compound  symmetry  system  functional  remark  result
NbMoPt2Al4  Pmm2  neutral Mo vacancy, 32-atom cell  v2-sregTM  -  DOS within ~0.4 eV of EF 0.566 states/eV per atom
D022 TaAl3  I4/mmm  Ni substituting for Ta, 1 in 9  HSE06  -  DOS within ~0.4 eV of EF 0.144 states/eV per atom
In3RuY  Pm-3m  neutral indium interstitial, 30-atom cell  PBEsol  -  DOS within ~0.4 eV of EF 0.389 states/eV per atom
Ni2Ti2HfSi3  Pm  neutral nickel-site vacancy (3-fold site), 32-atom cell  PBEsol  -  DOS within ~0.4 eV of EF 0.832 states/eV per atom
cubic AlPt3  -  -  HSEsol  -  DOS within ~0.4 eV of EF 0.478 states/eV per atom
Ag3Br5  C2/m  -  PBEsol  -  DOS within ~0.4 eV of EF 0.448 states/eV per atom
Ag8Ba3  Immm  lithium substitutional on silver (site 1 of 4), 1 in 24  r²SCAN+rVV10  -  DOS within ~0.4 eV of EF 0.372 states/eV per atom
GaAu2PdSc4  R-3m  indium substitutional on gallium, 1 in 4  r2SCAN  -  DOS within ~0.4 eV of EF 0.656 states/eV per atom
IrSrSi2Ge  Fmm2  -  PBEsol  -  DOS within ~0.4 eV of EF 0.369 states/eV per atom; energy relative to the composition-weighted average of SrIrGe3 and SrIrSi3 in their I4mm forms -7.195 meV/atom
ScHf3As2  P-4m2  -  r2SCAN  doubtful  DOS within ~0.4 eV of EF 0.634 states/eV per atom; energy relative to the composition-weighted average of Sc2As and Hf2As in their P4/nmm forms 71.97 meV/atom
Pt6PdNiGe4  Pm  -  r2SCAN  -  DOS within ~0.4 eV of EF 0.248 states/eV per atom; Hill-averaged shear modulus GH 24.44 GPa; aggregate Young's modulus Y (VRH) 70.05 GPa; energy relative to the composition-weighted average of PdPt3Ge2 and NiPt3Ge2 in their Pmc21 forms 3.418 meV/atom; Poisson's ratio (Hill) 0.433; isotropic aggregate VP 3.752 km/s
SrMg2Zn2Ge2  R-3m  -  TM  -  DOS within ~0.4 eV of EF 0.231 states/eV per atom
NbMn4In  F-43m  Hg substituting for In, 1 in 4  HSE12  -  DOS within ~0.4 eV of EF 0.309 states/eV per atom; spin polarization ratio near the Fermi energy 22.08 %; total spin moment per cell 54.94 μB; maximum spin magnetic moment on a single atom 3.787 μB
Pt4Pd4Si  Cm  -  SOGGA  -  DOS within ~0.4 eV of EF 0.932 states/eV per atom
GaCu2RuSc4  R-3m  neutral gallium-on-scandium antisite (next to 4 Cu, 1 Ga, 3 Ru and 6 Sc), 32-atom cell  HISS  -  DOS within ~0.4 eV of EF 0.442 states/eV per atom
Y8As3Te4Se  R-3m  zirconium substitutional on yttrium (next to 3 As and 3 Te), 1 in 16  HSE06  -  DOS within ~0.4 eV of EF 0.330 states/eV per atom